freestanding (100)-oriented antipolar Pbca Hf0.5Zr0.5O2 thin film with a thickness of 6 cation layers, indices defined for lattice constants 10.0, 5.2, 5.1 Å, hafnium and zirconium occupying alternate planes, double-sided adsorption with 1 HF per side in a 27 Å² cell / LDA on r²SCAN+rVV10 geometries (remark: not checked against measurements) / surface energy (mean of both faces, relative to the crystal and free HF at 0 K): 0.5 J/m2 / energy relative to the bulk monoclinic (P21/c) phase and free HF at 0 K: 167.6 meV per cation / energy of the crystal that it was cut from relative to the bulk monoclinic (P21/c) phase: 26.8 meV per cation
unsupported (101) nanosheet comprising 8 cationic layers of m-ZrO2 (P21/c), H2O coverage of 3 per 42 Å² on each side / r²SCAN+rVV10 (remark: this method missed its lab check) / surface energy (mean of both faces, relative to the crystal and free H2O at 0 K): 0.1 J/m2 / energy change from the bare film (per H2O taken up, negative if favorable): -1.610 eV